DFT results

Crystal  Space group  Case  Method  DOS near E_F (about ±0.4 eV) [states/eV per atom]
Zr3Nb5C4N4  P1  neutral C-on-N antisite (site 2 of 4), 32-atom cell  r²SCAN  0.321